Calculated properties

Q: What does r2SCAN+SOC give for a neutral lanthanum-site vacancy in AlLaPd₄ [Cmmm, #65] (36 atoms/cell)?
A: The density of electronic states g(E) within roughly 0.4 eV on either side of the Fermi level is 0.343 states/eV per atom.

Q: What does GGA-PBEsol give for iron-site ruthenium (site 1 of 2) in Fe₄Ir₇Ni [P-3m1, #164] (25% Ru doping)?
A: The density of electronic states g(E) within roughly 0.4 eV on either side of the Fermi level is 1.120 states/eV per atom, the spin polarisation in the vicinity of the Fermi level is 4.75 %, the total spin moment per cell is 6.538 μ_B and the maximum local spin moment is 2.321 μ_B.

Q: What does optPBE-vdW give for the (100) surface of Sc3PdGe3 [C2/m] (9.5 Å film)?
A: The electron work function is 3.86 eV.

Task: estimate the PET-MAD-S 1.6 (machine-learned potential) result for PdGa3 [Cmcm].
Answer: bulk modulus B0 77 GPa

Task: estimate the GGA-PBEsol result for a neutral oxygen-site vacancy (site 1 of 3) in FFeO₃Te [P2₁/c, #14] (relative to the pure elements, supercell of 48 atoms) (remark: not the ground state).
Answer: ΔEf 2.78 eV

Task: estimate the vdW-DF-C09 result for AuGaSc [P-62m, #189].
Answer: density of electronic states g(E) within roughly 0.4 eV on either side of the Fermi level 0.355 states/eV per atom

Task: estimate the r2SCAN+rVV10 result for SrGe2P2 [R-3m].
Answer: density of electronic states g(E) within roughly 0.2 eV on either side of the Fermi level 0.045 states/eV per atom

Q: What does N12 give for the (001) Ca₃N₃Ta surface [Cmcm, #63] (5.1 Å thick)?
A: The valence band maximum below the vacuum level is 2.90 eV.

Q: What does r²SCAN give for HfMg₃Pd₄ [P4/mmm, #123]?
A: The unit-cell parameter a is 3.263 Å and the lattice parameter c is 12.40 Å.

Q: What does WC give for the (100) GaI₄Na₃ surface [I4/mmm, #139] (9.6 Å thick)?
A: The CBM depth below vacuum is 2.37 eV.

Task: estimate the r²SCAN result for Ba₄ClSbTe₂ [I4/mmm, #139].
Answer: unit-cell parameter a 6.969 Å and lattice parameter c 14.03 Å

Q: What does r²SCAN give for AlB2-type ScZn₂?
A: The unit-cell parameter a is 4.307 Å, the lattice parameter c is 3.193 Å, the density is 5.688 g/cm3, the avg. NN distance rNN is 2.643 Å and the smallest interatomic separation is 2.487 Å.

Task: estimate the r2SCAN+rVV10 result for the (001) NiPt₈ surface [I4/mmm, #139] (7.7 Å thick).
Answer: density of electronic states g(E) within roughly 0.2 eV on either side of the Fermi level 1.203 states/eV per atom, spin polarisation in the vicinity of the Fermi level -18.24 % and maximum local spin moment 1.183 μ_B

Task: estimate the MACE-MPA-0 (machine-learned potential) result for Na2TlNbO4 [I-42m] (remark: doubtful: it relaxed to a cell whose proportions differ from the given one's by over 8%).
Answer: minimum optical phonon frequency ω_min at the Γ point (imaginary modes negative) 49.76 1/cm

Task: estimate the HSE result for the (110) SV surface [Pnma, #62] (8.3 Å thick).
Answer: density of electronic states g(E) within roughly 0.2 eV on either side of the Fermi level 0.432 states/eV per atom

Task: estimate the GGA-PBEsol result for the (001) InLa₈Mg₂ surface [C2/m, #12] (22.8 Å thick).
Answer: electron work function 3.12 eV